Computed values

CdInTi10 in C2/m
functional: optB88-vdW
remark: doubtful: it includes the strain energy of another functional's geometry
energy of mixing from Ti5In and Ti5Cd in the Cmmm structure: -2.368 meV/atom